First-principles data

Task: estimate the AM05 result for MnFePd4Al8 (P2/m) (remark: doubtful: it includes the strain energy of another functional's geometry).
Answer: energy of mixing from MnPd2Al4 and FePd2Al4 in the R-3m structure 2.317 meV/atom